Computed values

gas-phase reaction Rh(iPr-amd)(chd) + H2 → RhH(chd) + HiPr-amd, chd: 1,3-cyclohexadiene, iPr-amd: N,N'-diisopropylacetamidinato | PBE0-D3(BJ) | magnitude of the transition state's imaginary frequency: 1127 cm-1 | H-H distance in the transition state (breaking bond): 1.031 Å | Rh-N distance in the transition state (breaking bond): 2.310 Å | N-H distance in the transition state (forming bond): 1.364 Å | Rh-H distance in the transition state (forming bond): 1.742 Å
tetragonal P42/nmc phase of Hf₀.₅Zr₀.₅O₂ with Gd (12.5% of cation sites) and Ti (6.25% of cation sites), charge-balanced by vacancies on 3.12% of the O sublattice, σ = 0, single SQS configuration, Hf₁₃Zr₁₃Gd₄Ti₂O₆₂ | LDA (remark: not checked against measurements; the tetragonal cell is distorted, and is tetragonal only on average) | shortest edge of the pseudocubic cell: 5.052 Å | middle edge of the pseudocubic cell: 5.072 Å | longest edge of the pseudocubic cell: 5.112 Å
gas-phase dissociative ionization e⁻ + WF5(NEt2) → WF5 + NEt2⁺ (rearranged) + 2 e⁻ | PBE0-D3(BJ)//ωB97X-D3(BJ) (remark: not checked against measurements) | thermochemical threshold energy at 0 K: 8.22 eV
the reactant complex of the gas-phase reaction Ru(chd)(CO)2 + SiH3OH → RuH(OSiH3)(chd)(CO)2, singlet; second reactant: a molecular model of a lone silanol, in its smallest model; surface modeled: silica; chd: 1,3-cyclohexadiene | ωB97M-V//ωB97X-D3(BJ) (remark: not checked against measurements) | enthalpy at 298 K relative to the separated reactants: -117.6 kJ/mol
the gas-phase dissociative ionization e⁻ + ZnCl(hfac) → Zn(hfac)⁺ + Cl + 2 e⁻, hfac: hexafluoroacetylacetonato | r2SCAN-D4//ωB97X-D3(BJ) (remark: not checked against measurements) | thermochemical threshold energy at 0 K: 12.39 eV
the gas-phase dissociation RuCl(OH) → RuCl + OH | CCSD(T)//ωB97X-D3(BJ) (remark: not checked against measurements) | bond dissociation energy at 0 K: 3.93 eV
polar orthorhombic (Pca21) HfO₂ with Mg on 3.12% of the cation sites and compensating vacancies on 1.56% of the O sites, (111) epitaxial film, biaxial strain of 0%, alloy modelled by one Hf₃₁MgO₆₃ SQS, spatially uniform switching by oxygen transit through the metal planes, via Pbcm | r2SCAN+rVV10 | mean travel of the anions relative to the cations: 0.696 Å | effective charge of an anion over its travel: -2.02 e
otherwise H-terminated Si(001)-(2×1) with nonrebonded SB steps, reaction GeH2(g) → GeH2* (addition to dangling bonds; the Ge atom bridges the two sites) at two neighbouring atoms of a step's edge (bare Si and bare Si), 4.73 nm² surface cell | HSE06-D3(BJ)//r2SCAN+rVV10 (remark: not checked against measurements) | reaction energy (from the separated reactants to the product): -3.48 eV
acid ionization of [CuF₂(H₂O)₄] to [CuF₂(OH)(H₂O)₂]⁻ and H⁺ with loss of H₂O in aqueous solution | ωB97M-V/SMD//B3LYP-D4 with 12 explicit outer waters (remark: this method missed its lab check; the method's mean absolute error on like measurements is 1.6 log units; a structure keeps a stray imaginary mode) | pKa at 25 °C: 7.7 | standard Gibbs energy of reaction at 25 °C: 43.7 kJ/mol
scandium trialuminide (Al₃Sc) [No. 221], unsupported 0.72-nm-thick nanosheet with (110) faces, made, 5 atomic layers, Al-terminated on both sides, ordered N adlayer of 4.2 atoms/nm² on the top surface, T = 300 K, transport along [001] | r²SCAN (remark: not checked against measurements) | ballistic conductance per width: 4.32 G₀/nm | ballistic conductance per cross-sectional area: 0.464 ×10¹⁵ S/m² | ratio to the bulk's ballistic conductance per area: 0.798 | ratio to the bulk's conductivity (at the same constant relaxation time): 0.435 | ratio to the clean film's ballistic conductance (along the same crystal direction): 0.586
t-ZrO₂ (110) slab in vacuum (P42/nmc, 7 cation layers), indices based on a 3.6 × 3.6 × 5.2 Å unit cell, bare surfaces | r2SCAN on r2SCAN+rVV10 geometries (remark: not checked against measurements; it may have no barrier to the lower form; only metastable) | surface energy (mean of both faces): 1.82 J/m2 | energy relative to the bulk monoclinic (P21/c) phase: 508.2 meV per cation | magnitude of the difference between its faces' vacuum levels: 0.01 eV
amorphous 2:1:2 indium-gallium-zinc oxide, O atom (of a hydroxyl; neighbours Ga at 1.91 Å (which has 4 O), Zn at 2.08 Å (5 O), In at 2.57 Å (6 O); H at 0.997 Å; 1.0 Å from the defect) at interstitial H (charge +1; as a hydroxyl; nearest metals Ga at 2.3 Å, Ga at 2.5 Å, Zn at 2.7 Å, Ga at 3.3 Å and In at 3.3 Å) | LAK on r2SCAN geometries (remark: such values missed their lab check; a learned potential made the glass; includes a lasting rearrangement of the glass) | quadrupole coupling C_Q of ¹⁷O: -4.57 MHz | field-gradient asymmetry η: 0.54
fcc Cu(111) / Al3-terminated C15 Al2Ca(111) junction, stack order bottom → top, 19:4 coincidence-lattice match, strained by at most 1.2%, twist angle 23° between consecutive crystals' close-packed rows | r2SCAN + Landauer transport (remark: this method missed its lab check on sharp joins of pure metals; an idealized interface; a layer is distorted or partly rebuilt) | specific resistance: 0.969 fΩ m² | mean electron reflection probability (incident from the lower Cu): 59.5 % | mean electron reflection probability (incident from the upper Al2Ca): 27.7 % | Landauer conductance per area: 0.4499 ×10¹⁵ S/m²
O vacancy near the interface, SiO₂ on Si₃N₄, a-SiO₂ side, 5.1 Å from interface 1, site with 2 Si nearest neighbors | HSE06 (remark: one site in one model) | net spin moment (charge state 0): 0.00 μB | shortest distance across the vacancy, Si-Si (charge state 0): 2.48 Å
gas-phase reaction Al(NH2)3 → Al(NH2)2 + NH2 | a collision-limit estimate on ωB97M-V//PBE0-D3(BJ) (remark: not checked against measurements; a structure keeps a stray imaginary mode) | log10 of an upper bound on the high-pressure rate constant in s⁻¹ (200 °C): -32.1 | log10 of an upper bound on the high-pressure rate constant in s⁻¹ (300 °C): -23.3 | log10 of an upper bound on the high-pressure rate constant in s⁻¹ (400 °C): -17.1
vanadium trialuminide (Al₃V) [No. 139], aluminum–vanadium divacancy, Strukturbericht D0_22 | GGA-PBEsol (remark: the same calculation in r2SCAN missed its lab check on diffusion in compounds; a lower path may exist; uses lower magnetic states in which it wasn't relaxed) | migration barrier (in the basal plane): 2.09 eV | activation energy of diffusion, formation plus migration (in the basal plane, stoichiometric crystal at 300 °C): 4.96 eV | migration barrier (along c): 2.77 eV | activation energy of diffusion, formation plus migration (along c, stoichiometric crystal at 300 °C): 5.64 eV | migration barrier counted from the lowest metastable state on its path (along c): 2.69 eV
gas-phase reaction MoEt6 + H2O → MoEt5(OH) + C2H6 | PBE0-D3(BJ) (remark: not checked against measurements) | reaction enthalpy at 298 K: -129.3 kJ/mol | reaction entropy at 298 K and 1 bar: -2 J/(mol K)
beta-trisilicon tetranitride, rhenium at the silicon position, M_tot = 2 μ_B at q = +1, M_tot = 1 μ_B at q = 0 | DD-r2SCAN (remark: such barriers missed their lab check, and real ones can be far lower) | classical capture barrier from the configuration-coordinate curves (hole capture at charge 0): 1.80 eV | Marcus capture barrier (hole capture at charge 0): 1.66 eV
Ir(100) with one Ir atom 1.8 Å below the surface replaced by I, off-site relaxation of I | r2SCAN+rVV10 on rescaled rev-vdW-DF2 geometries (remark: the same calculation in rev-vdW-DF2 missed its lab check on pure metals; the real surface reconstructs, unlike this one; metastable, as the impurity lies over 1 eV lower away from the site) | substitution energy (I taken from gaseous HI minus ½ H2, Ir returned to solid Ir): 3.83 eV | segregation energy (from the like site 3.8 Å deep, negative if this site is favored): -1.04 eV
rutile tin(IV) oxide, bromine at the oxygen position | HSE06 | distance from the Br atom to its nearest neighbour, Sn (charge +1): 2.42 Å | displacement of the Br atom from the lattice site (charge +1): 0.48 Å
Cu [Fm-3m], (110) surface, unreconstructed | GGA-PBEsol (remark: not checked against measurements) | work function: 4.49 eV [observed: work function 4.7 eV (fcc, (110) face)]
amorphous 5:1:6 indium-gallium-zinc oxide, In atom (neighbours O at 2.10, 2.11, 2.18, 2.19 and 2.26 Å; nearest metal Ga at 3.17 Å; 5.65 Å from the defect) at an O vacancy (charge +1; the missing O was bonded to 1 In and 3 Zn; nearest metals In at 2.0 Å, Zn at 2.4 Å, Zn at 2.5 Å, Zn at 2.7 Å and Zn at 3.7 Å) | LAK on r2SCAN geometries (remark: not checked against measurements; a learned potential made the glass; the isotropic part lacks core polarization; this form is never the stable one in HSE06) | isotropic ¹¹⁵In hyperfine coupling: 93.0 MHz | principal ¹¹⁵In hyperfine value (smallest in size): 89.0 MHz | principal ¹¹⁵In hyperfine value (middle in size): 90.0 MHz | principal ¹¹⁵In hyperfine value (largest in size): 99.0 MHz
quartz (silicon(IV) oxide) [No. 154], palladium at the silicon position, net magnetization 2 μB (q = 0), 1 μB (q = -1), metastable geometry for q = 0 | HSE06 (remark: a lower state was found; such values missed their lab check) | emission width at 0 K (electron capture at charge 0): 0.54 eV | emission width at 0 K (hole capture at charge -1): 0.54 eV
4H-SiC [P63mc], B on C's site next to interstitial H, 4H polytype, charge 0, Cs symmetry | r²SCAN | bond length H-B (at the defect): 1.184 Å | net spin moment: 0 μB